| compound | system | method | remark | result |
|---|---|---|---|---|
| missing oxygen atom in a low-density amorphous InGaZnO4 network of 5.53 g/cm³ | structure 8, 168 atoms per cell | r2SCAN + transition-state theory | a learned potential made the glass; not checked against measurements | lg(D / cm² s⁻¹) at 100 °C for q = +2 -18.6; lg(D / cm² s⁻¹) at 200 °C for q = +2 -15.1; lg(D / cm² s⁻¹) at 300 °C for q = +2 -12.8; lg(D / cm² s⁻¹) at 400 °C for q = +2 -11.2 |
| interstitial H in amorphous Ga-Zn oxide (Ga:Zn = 1:5) | mean over samples | r2SCAN + transition-state theory | a learned potential made the glass; the activation energy is too high, to judge by measurements | lg(D / cm² s⁻¹) at 100 °C for q = +1 -17.0; lg(D / cm² s⁻¹) at 200 °C for q = +1 -13.6; lg(D / cm² s⁻¹) at 300 °C for q = +1 -11.5; lg(D / cm² s⁻¹) at 400 °C for q = +1 -10.0 |
| missing oxygen atom in amorphous In-Ga-Zn oxide with In, Ga and Zn in the atomic ratio 1:2:1 | structure 8, 171 atoms per cell | r2SCAN + transition-state theory | a learned potential made the glass; not checked against measurements; corrected for the glass's own relaxation | lg(D / cm² s⁻¹) at 100 °C for q = +2 -19.5; lg(D / cm² s⁻¹) at 200 °C for q = +2 -15.7; lg(D / cm² s⁻¹) at 300 °C for q = +2 -13.2; lg(D / cm² s⁻¹) at 400 °C for q = +2 -11.5 |
| vacant O site in amorphous Ga–Zn oxide (Ga:Zn = 1:1) | structure 2, 162 atoms per cell | HSE06 (relaxed in HSE06) + transition-state theory with r2SCAN prefactors | a learned potential made the glass; not checked against measurements; corrected for the glass's own relaxation | lg(D / cm² s⁻¹) at 100 °C for q = +2 -25.8; lg(D / cm² s⁻¹) at 200 °C for q = +2 -20.7; lg(D / cm² s⁻¹) at 300 °C for q = +2 -17.5; lg(D / cm² s⁻¹) at 400 °C for q = +2 -15.2 |
| vacant O site in amorphous In–Ga oxide (In:Ga = 3:1) | structure 6, 180 atoms per cell | HSE06 + transition-state theory with r2SCAN prefactors | a learned potential made the glass; not checked against measurements; corrected for the glass's own relaxation | log10 of the defect diffusion coefficient in cm²/s at 300 °C, with the Fermi level at the CBM and trapping at charge 0 -12.0 |
| missing oxygen atom in amorphous In-Ga-Zn oxide with In, Ga and Zn in the atomic ratio 3:1:1 | structure 5, 168 atoms per cell | DD-PBE0 + transition-state theory with r2SCAN prefactors | a learned potential made the glass; not checked against measurements; corrected for the glass's own relaxation | log10 of the defect diffusion coefficient in cm²/s at 100 °C, with the Fermi level at the CBM and trapping at charge 0 -18.3; log10 of the defect diffusion coefficient in cm²/s at 200 °C, with the Fermi level at the CBM and trapping at charge 0 -14.7; log10 of the defect diffusion coefficient in cm²/s at 300 °C, with the Fermi level at the CBM and trapping at charge 0 -12.3; log10 of the defect diffusion coefficient in cm²/s at 400 °C, with the Fermi level at the CBM and trapping at charge 0 -10.7 |
| H interstitial in amorphous In-Ga-Zn-O (In:Ga:Zn = 1:3:6) | averaged over samples | HSE06 (relaxed in HSE06) + transition-state theory with r2SCAN prefactors | a learned potential made the glass; the activation energy is too high, to judge by measurements | lg(D / cm² s⁻¹) at 100 °C for q = +1 -16.7; lg(D / cm² s⁻¹) at 200 °C for q = +1 -13.4; lg(D / cm² s⁻¹) at 300 °C for q = +1 -11.3; lg(D / cm² s⁻¹) at 400 °C for q = +1 -9.9 |
| vacant O site in amorphous Ga–Zn oxide (Ga:Zn = 2:1) | averaged over samples | HSE06 + transition-state theory with r2SCAN prefactors | a learned potential made the glass; not checked against measurements | log10 of the defect diffusion coefficient in cm²/s at 100 °C, with the Fermi level at the CBM and trapping at charge 0 -30.2; log10 of the defect diffusion coefficient in cm²/s at 200 °C, with the Fermi level at the CBM and trapping at charge 0 -23.9; log10 of the defect diffusion coefficient in cm²/s at 300 °C, with the Fermi level at the CBM and trapping at charge 0 -19.8; log10 of the defect diffusion coefficient in cm²/s at 400 °C, with the Fermi level at the CBM and trapping at charge 0 -17.0 |
| missing oxygen atom in amorphous In-Ga-Zn oxide with In, Ga and Zn in the atomic ratio 5:1:3 | structure 2, 168 atoms per cell | r2SCAN + transition-state theory | a learned potential made the glass; not checked against measurements; corrected for the glass's own relaxation | lg(D / cm² s⁻¹) at 100 °C for q = +2 -17.8; lg(D / cm² s⁻¹) at 200 °C for q = +2 -14.5; lg(D / cm² s⁻¹) at 300 °C for q = +2 -12.4; lg(D / cm² s⁻¹) at 400 °C for q = +2 -10.9 |
| missing oxygen atom in amorphous In-Ga-Zn oxide with In, Ga and Zn in the atomic ratio 3:2:1 | structure 5, 174 atoms per cell | HISS + transition-state theory with r2SCAN prefactors | a learned potential made the glass; not checked against measurements | log10 of the defect diffusion coefficient in cm²/s at 100 °C, with the Fermi level at the CBM and trapping at charge 0 -25.8; log10 of the defect diffusion coefficient in cm²/s at 200 °C, with the Fermi level at the CBM and trapping at charge 0 -20.5; log10 of the defect diffusion coefficient in cm²/s at 300 °C, with the Fermi level at the CBM and trapping at charge 0 -17.0; log10 of the defect diffusion coefficient in cm²/s at 400 °C, with the Fermi level at the CBM and trapping at charge 0 -14.6 |
| an O vacancy in amorphous In-Ga oxide (In:Ga = 1:2) | 180-atom sample no. 2 | DD-PBE0 + transition-state theory with r2SCAN prefactors | a learned potential made the glass; not checked against measurements; corrected for the glass's own relaxation | log10 of the defect diffusion coefficient in cm²/s at 100 °C, with the Fermi level at the CBM and trapping at charge 0 -35.7; log10 of the defect diffusion coefficient in cm²/s at 200 °C, with the Fermi level at the CBM and trapping at charge 0 -28.4; log10 of the defect diffusion coefficient in cm²/s at 300 °C, with the Fermi level at the CBM and trapping at charge 0 -23.7; log10 of the defect diffusion coefficient in cm²/s at 400 °C, with the Fermi level at the CBM and trapping at charge 0 -20.3 |
| an O vacancy in amorphous In-Ga-Zn oxide (In:Ga:Zn = 10:1:1) | 177-atom sample no. 2 | r2SCAN + transition-state theory | a learned potential made the glass; not checked against measurements | lg(D / cm² s⁻¹) at 100 °C for q = +2 -18.5; lg(D / cm² s⁻¹) at 200 °C for q = +2 -15.1; lg(D / cm² s⁻¹) at 300 °C for q = +2 -12.8; lg(D / cm² s⁻¹) at 400 °C for q = +2 -11.3 |
| missing oxygen atom in amorphous In-Ga-Zn oxide with In, Ga and Zn in the atomic ratio 3:1:2 | structure 7, 168 atoms per cell | HSE06 + transition-state theory with r2SCAN prefactors | a learned potential made the glass; not checked against measurements | lg(D / cm² s⁻¹) at 100 °C for q = +2 -23.5; lg(D / cm² s⁻¹) at 200 °C for q = +2 -18.8; lg(D / cm² s⁻¹) at 300 °C for q = +2 -15.8; lg(D / cm² s⁻¹) at 400 °C for q = +2 -13.7 |
| H_i defect in amorphous In-Zn oxide, cation ratio In:Zn = 2:1 | structure 4, 168 atoms per cell | DD-PBE0 + transition-state theory with r2SCAN prefactors | a learned potential made the glass; the activation energy is too high, to judge by measurements | lg(D / cm² s⁻¹) at 100 °C for q = +1 -19.7; lg(D / cm² s⁻¹) at 200 °C for q = +1 -15.8; lg(D / cm² s⁻¹) at 300 °C for q = +1 -13.3; lg(D / cm² s⁻¹) at 400 °C for q = +1 -11.6 |
| an O vacancy in amorphous In-Ga-Zn oxide (In:Ga:Zn = 5:1:6) | 162-atom sample no. 4 | r2SCAN + transition-state theory | a learned potential made the glass; not checked against measurements | log10 of the defect diffusion coefficient in cm²/s at 100 °C, with the Fermi level at the CBM and trapping at charge 0 -19.0; log10 of the defect diffusion coefficient in cm²/s at 200 °C, with the Fermi level at the CBM and trapping at charge 0 -15.2; log10 of the defect diffusion coefficient in cm²/s at 300 °C, with the Fermi level at the CBM and trapping at charge 0 -12.7; log10 of the defect diffusion coefficient in cm²/s at 400 °C, with the Fermi level at the CBM and trapping at charge 0 -10.9 |
| missing oxygen atom in amorphous In-Ga-Zn oxide with In, Ga and Zn in the atomic ratio 2:1:2 | structure 1, 161 atoms per cell | r2SCAN + transition-state theory | a learned potential made the glass; not checked against measurements; corrected for the glass's own relaxation | lg(D / cm² s⁻¹) at 100 °C for q = +2 -18.4; lg(D / cm² s⁻¹) at 200 °C for q = +2 -15.1; lg(D / cm² s⁻¹) at 300 °C for q = +2 -12.9; lg(D / cm² s⁻¹) at 400 °C for q = +2 -11.4 |